* N diffusion along the (10-11)[1-210] symmetric tilt grain boundary in hcp Ru: PBEsol (remark: the same calculation in r2SCAN missed its lab check) Em(N_i) along [1-210] 0.96 eV, Em(N_i) along [10-1-2] 1.76 eV
* gas-phase electron-impact dissociative ionization SOCl2 + e⁻ → Cl⁺ + SOCl + 2e⁻: B2GP-PLYP-D3(BJ)//ωB97X-D3(BJ) (remark: not checked against measurements) thermochemical threshold Eth(0 K) 14.98 eV